Calculated properties

Crystal	System	Theory	Remark	Result
EtOH adsorbed on bare diamond(100), with symmetric dimers (2×1)	coverage 0.99 per nm², intact	r2SCAN+rVV10	a lower magnetic state wasn't used; at best metastable, as a reacted form is lower in r2SCAN+rVV10	q_ads (Bader, net) 0.01 e; change in vacuum level on adsorption -0.21 eV
an As vacancy near the interface of Al2O3 on As-terminated GaAs(001)	3.6 Å into the GaAs from interface 1, the upper As-terminated (001) face of GaAs against Al2O3, at a site bonded to 4 Ga	HSE06	one site in one model; the defect moves or rebonds away from this site	net spin moment of the cell at charge +1 0.00 μ_B; d(Ga–Ga), shortest across the vacancy in the +1 charge state 2.74 Å